Computed values

1. Ge in place of one Ni atom 0.7 Å below the Ni-terminated δ-Ni2Si(100) surface, axes b < a < c, Ge relaxes off the site: rev-vdW-DF2 height of Ge above the clean surface's top atoms 0.36 Å, displacement of Ge from the lattice site 1.04 Å, distance from Ge to the nearest Ni 2.46 Å, distance from Ge to the nearest Si 2.48 Å, Bader charge of Ge 0.07 e, largest displacement of a host atom 0.22 Å
2. Ge in place of one N atom in the top plane of the N-terminated ε-TaN(10-11) surface, Ge shifts off the site during geometry optimization: rev-vdW-DF2 (remark: metastable, as the impurity lies lower away from the site) height of Ge above the clean surface's top atoms 1.06 Å, displacement of Ge from the lattice site 1.08 Å, distance from Ge to the nearest Ta 2.54 Å, Bader charge of Ge -0.66 e, largest displacement of a host atom 0.12 Å
3. germanium replacing one aluminum atom in the outermost layer of the (110) surface of NiAl terminated by aluminum and nickel: rev-vdW-DF2 height of Ge above the clean surface's top atoms 0.12 Å, displacement of Ge from the lattice site 0.12 Å, distance from Ge to the nearest Ni 2.47 Å, distance from Ge to the nearest Al 2.90 Å, Bader charge of Ge -0.06 e, largest displacement of a host atom 0.05 Å
4. single Ge dopant replacing a host atom 3.6 Å under the Cu(100) surface: rev-vdW-DF2 height of Ge above the clean surface's top atoms -3.53 Å, displacement of Ge from the lattice site 0.03 Å, distance from Ge to the nearest Cu 2.57 Å, Bader charge of Ge 0.03 e, largest displacement of a host atom 0.08 Å
5. Ge in place of one Ir atom 2.2 Å below the stepped Ir(211) surface: rev-vdW-DF2 height of Ge above the clean surface's top atoms -2.28 Å, displacement of Ge from the lattice site 0.04 Å, distance from Ge to the nearest Ir 2.58 Å, Bader charge of Ge 0.74 e, largest displacement of a host atom 0.09 Å
6. single Ge-for-Si substitution in the top atomic layer of the Si-terminated (112) facet of tetragonal-phase MoSi2: rev-vdW-DF2 height of Ge above the clean surface's top atoms 0.31 Å, displacement of Ge from the lattice site 0.33 Å, distance from Ge to the nearest Si 2.65 Å, distance from Ge to the nearest Mo 2.66 Å, Bader charge of Ge 0.04 e, largest displacement of a host atom 0.08 Å
7. Ge in place of one Rh atom 4.0 Å below the Rh(110) surface: rev-vdW-DF2 height of Ge above the clean surface's top atoms -3.92 Å, displacement of Ge from the lattice site 0.04 Å, distance from Ge to the nearest Rh 2.66 Å, Bader charge of Ge 0.52 e, largest displacement of a host atom 0.03 Å
8. Ge in place of one Si atom 0.6 Å below the Si-terminated C54-TiSi2(111) surface, axes a < b < c: rev-vdW-DF2 (remark: the clean surface is partly reconstructed) height of Ge above the clean surface's top atoms -0.40 Å, displacement of Ge from the lattice site 0.23 Å, distance from Ge to the nearest Si 2.48 Å, distance from Ge to the nearest Ti 2.51 Å, Bader charge of Ge -0.64 e, largest displacement of a host atom 0.04 Å